First-principles data

| compound | space group | system | theory | mean outward NN displacement Δr around the defect [Å] | largest displacement of a host atom [Å] |
|---|---|---|---|---|---|
| copper indium aluminum oxide Cu2InAlO4 | Pnnm, #58 | neutral Cu vacancy defect (VCu), 32-atom cell | PBE | 0.073 | 0.108 |
| LaAuAl3 | I4mm | neutral Al-on-Au antisite, 25-atom cell | PBEsol | 0.043 | 0.176 |